{"compound": "Li₃P", "space_group": "Pm3̄n", "method": "r²SCAN+rVV10, quasi-harmonic to first order", "thermal pressure coefficient αK_T at 300 K calculated with r²SCAN [MPa/K]": 3.98, "Grüneisen γ (300 K, r²SCAN)": 1.56, "r2SCAN-calculated average linear thermal expansivity at T = 300 K [10⁻⁶/K]": 31.0}
{"compound": "Li₄P₂Zn", "space_group": "Cc", "method": "r²SCAN+rVV10, quasi-harmonic to first order", "thermal pressure coefficient αK_T at 300 K calculated with r²SCAN [MPa/K]": 3.51, "Grüneisen γ (300 K, r²SCAN)": 1.42, "r2SCAN-calculated average linear thermal expansivity at T = 300 K [10⁻⁶/K]": 23.3}